When TiF$_{2}$ adsorbed on the Si-terminated C54 TiSi$_{2}$(111) surface is calculated with RPBE//rev-vdW-DF2 (remark: the same calculation in rev-vdW-DF2 missed its lab check), the formation energy (against Ti(s), HF(g) and H2(g)) is -3.24 eV.
When adsorbed atomic H on Si-terminated Mo$_{5}$Si$_{3}$(110) is calculated with RPBE//rev-vdW-DF2 (remark: the same calculation in rev-vdW-DF2 missed its lab check), the formation energy (against H2(g)) is -0.42 eV.
We ran r2SCAN+rVV10//rev-vdW-DF2 on the reaction Mo(N(CH3)2)* + O* → Mo(CH3NCH2)* + OH* on Mo(321) (remark: this method puts whole depositions too far uphill) and found that its reaction energy (each species adsorbed separately) is -0.01 eV.
When a single gas-phase pair of neutral Se and Pd atoms (lowest-lying state found, measured from the free-atom dissociation limit) is calculated with scalar-relativistic LDA (remark: not checked against measurements), the interaction energy (0.8 Å apart) is 449.1 eV, the interaction energy (0.9 Å apart) is 279.3 eV, the interaction energy (1 Å apart) is 171.3 eV, the interaction energy (1.1 Å apart) is 104.2 eV, the interaction energy (1.2 Å apart) is 62.94 eV and the interaction energy (1.3 Å apart) is 37.54 eV.
We ran r2SCAN+rVV10 on an unsaturated bond on a Ga atom bonded to three N atoms, close to the interface of SiO$_{2}$ on the polar faces of GaN (0.7 Å into the GaN from interface 1, the Ga face, (0001), of GaN against SiO2, total charge 0, reaction: among the atoms of Ga• + HCl, a step that breaks O-H and forms Ga-Cl) (remark: one path at one site in one model; a more direct path may be much lower; a doubtful saddle; no saddle lies above both ends; not checked against measurements) and found that its energy of the transition state relative to the neutral dangling bond alone and HCl in the gas is 0.20 eV.
When the unimolecular decomposition of H$_{2}$S$_{2}$ to 2 SH in the gas phase (parent molecule: disulfane) is calculated with B2GP-PLYP-D3(BJ)//ωB97X-D3(BJ) (remark: not checked against measurements), the bond dissociation energy at 0 K is 2.56 eV.
When EtOH adsorbed on Si0.5Ge0.5(100)-(2×1), with one H on each dimer atom (adsorbed without dissociation, 0.82/nm²) is calculated with ωB97M-V//r2SCAN+rVV10 (remark: not checked against measurements; one random arrangement of the alloy), the adsorption energy (negative if bound) is -0.41 eV.
When a single gas-phase pair of neutral O and Si atoms (lowest state found, positive when the dipole vector (− to +) points toward Si) is calculated with scalar-relativistic r2SCAN, the dipole moment (0.35 Å apart) is -3.57 D, the dipole moment (0.4 Å apart) is -3.80 D, the dipole moment (0.45 Å apart) is -3.86 D, the dipole moment (0.5 Å apart) is -3.84 D, the dipole moment (0.6 Å apart) is -3.76 D and the dipole moment (0.7 Å apart) is -3.43 D.
When gaseous HfCl2(OiPr)⁺ (singlet, cation of: dichloro(isopropoxo)hafnium) is calculated with ωB97X-D3(BJ), the Hirshfeld charge on the Hf atom is 1.11 e, the Hirshfeld charge on each Cl atom is -0.08 e and the Hirshfeld charge on the isopropoxo ligand is 0.05 e.
When intact adsorbed CF2 on bare CoSi2(111), ending in a Si-Co-Si trilayer (coverage 0.91 per nm²) is calculated with r2SCAN on r2SCAN+rVV10 geometries (remark: at best metastable, as a reacted form is lower), the work function with the adsorbate is 5.42 eV.
We ran harmonic transition-state theory on r2SCAN+rVV10//rev-vdW-DF2 on splitting of CH$_{3}$NC(CH$_{3}$)NC* into CH$_{3}$CNCH$_{3}$* + CN* on the mixed aluminum/rhodium-terminated RhAl(110) surface (remark: the same calculation in rev-vdW-DF2 missed its lab check on barriers) and found that its log10 of the forward rate constant in s⁻¹ (200 °C) is 5.8, its log10 of the forward rate constant in s⁻¹ (300 °C) is 6.9 and its log10 of the forward rate constant in s⁻¹ (400 °C) is 7.6.
We ran r2SCAN on r2SCAN+rVV10 geometries on a vacuum-separated HfO$_{2}$ (001) slab containing 6 cation layers and constructed from the monoclinic structure (space group P21/c) (1×2 surface cell, no adsorbates) (remark: not checked against measurements) and found that its surface energy (mean of both faces) is 1.69 J/m2, its energy relative to the bulk monoclinic (P21/c) phase is 462.2 meV per cation and its magnitude of the difference between its faces' vacuum levels is 0.00 eV.
When the gas-phase reaction MoF6 + Si(NH2)4 → Mo(NH2)F5 + SiF(NH2)3 (second reactant: a molecular model of an amino group; surface modeled: silicon nitride) is calculated with r2SCAN-D4//ωB97X-D3(BJ) (remark: not checked against measurements), the activation enthalpy at 298 K (from separated reactants, singlet path) is 14.3 kJ/mol.
When the reaction TaBr5* + SiCl3* → TaBr4* + SiBrCl3* on Si-terminated TaSi2(10-12) is calculated with r2SCAN+rVV10//rev-vdW-DF2 (remark: this method puts whole depositions too far uphill), the reaction energy (each species adsorbed separately) is 0.28 eV.
We ran DFT (r2SCAN) on a vacant Si site near the SiO$_{2}$/Si(001) interface (structural model 3) (8.8 Å into the Si from interface 2, at a site bonded to 4 Si) (remark: one site in one model; the defect moves or rebonds away from this site; the same calculation in HSE06 missed its lab check) and found that its effective correlation energy U (charge 0) is 0.53 eV.
When the reaction Mo(CO)6 → Mo(CO)5* + CO at a full inhibitor layer of iodoethane (bound by EtI + H* → C2H5* + HI; 4.5 per nm²), less one molecule per cell, on amorphous Al2O3 with 7.2 OH per nm² (1.11 nm² cell) is calculated with r2SCAN+rVV10 (remark: an unconfirmed saddle; one patch of a glass that a learned potential made; the slab has a lower form), the reacting Mo-O distance at the transition state is 2.92 Å and the reacting Mo-C distance at the transition state is 2.95 Å.